Calculated properties

According to mBJ, InAlSb2 in P-4m2 has a hole mass (harmonic mean over directions) of 0.162 m_e.